DFT-r2SCAN predicts that scandium cobalt hydride (Sc2Co4H) (R3m) has a maximum magnetic moment on an individual atom of 1.57 μ_B, a magnetisation μ0M of 0.53 T, an absolute value of the spin polarization at EF of 22 % and an energy of the lowest non-ferromagnetic order relative to the ferromagnetic state of 43 meV per magnetic atom.

r²SCAN+rVV10 predicts that a (210)-oriented double perovskite CaBa2TeO6 surface has a surface energy of 1.5 J/m².

DFT-HSE06 gives calcium chromium antimonide (CaCrSb) (Pnma) a calculated band gap Eg of 0.6 eV.

DFT-r2SCAN gives lead silicide (PbSi6) (P-3m1) a density of states at the Fermi energy of 0.09 per eV per atom.